cubic strontium hafnium oxide in Pm-3m | DFT (PBE) | theoretical band gap E_g 3.74 eV [expt.: band gap 6.1 eV (cubic perovskite)]
monoclinic ScGaO₃ in C2/m | DFT (PBE) | crystal density 4.433 g/cc | mean nearest-neighbour (NN) spacing 1.909 Å | lattice parameter along the a axis 12.98 Å | lattice constant b 3.198 Å | cell length c 6.013 Å | lattice angle β of the conventional cell 102.4 °
ScNiO3 in P4mm | PBE+U | DOS near E_F (about ±0.2 eV) 0.195 states/eV per atom
tetragonal SnNbCa₂O₆ in P4/mmm, on the lattice of Pb2NbSnO6 | DFT (PBEsol) | mean nearest-neighbour (NN) spacing 2.190 Å | average distance from the Ca site to its 12 nearest neighbors 2.883 Å
trigonal ZnPbS₂ in P3m1 | PET-OMat-S (machine-learned potential) | V/N 27.1 Å³/atom
rhombohedral HfSiC₂ in R3m | DFT-LDA (remark: without LO-TO splitting) | highest phonon wavenumber at q = 0 (without LO–TO splitting) 791 cm-1
willemite-II trisilicon tetranitride in I-43d | HSE06 hybrid DFT | theoretical band gap E_g 5.44 eV [expt.: Si3N4 (amorphous): band gap 5.0 eV (298 K)]
monoclinic Al₄YInN₆ in Cm | MACE-MPA-0 (machine-learned potential) (remark: without LO-TO splitting) | highest phonon wavenumber at q = 0 (without LO–TO splitting) 747 cm-1
Ga3Al2P5 in R3m | DFT (PBE) | formation enthalpy -0.50 eV atom⁻¹
monoclinic ordered MoSe₁.₂₅Te₀.₇₅ in Pm, -1.5% biaxial strain in the (001) plane, other dimensions held | HSE06 hybrid DFT | theoretical band gap E_g 1.08 eV
tetragonal ZnMn₂Sr₂Sb₃ in I4mm | DFT (PBEsol) | V/N 25.5 Å³/atom
monoclinic W₂AlLiO₈ in P2, -2.25% biaxial strain in the (100) plane | DFT (PBE) | V/N 10.3 Å³/atom
cubic perovskite CsHgF3 in Pm-3m, -1% biaxial strain in the (001) plane | HSE06+D3(BJ) | theoretical band gap E_g 2.41 eV
Sb2POBr in P4/nmm | SevenNet-0 (machine-learned potential) | V/N 24.0 Å³/atom
trigonal Ag₆TeSe₅ in P3m1, -4.5% biaxial strain in the (0001) plane, other dimensions held | DFT (PBE) | DOS near E_F (about ±0.4 eV) 0.338 states/eV per atom | strain-induced change in total energy 33.16 meV/atom | half-trace of the in-plane stress tensor (compression negative) -4.864 GPa
orthorhombic GeSi₃C₃Sn in Pmm2 | GFN1-xTB (tight binding) | DOS near E_F (about ±0.2 eV) 0.184 states/eV per atom | G_H 84.84 GPa | E_Hill 215.8 GPa